DFT (r2SCAN) predicts that MgIr2Zn6 in R-3m has an interband ε2 (3 eV) of 15 and an interband ε2 (5 eV) of 13.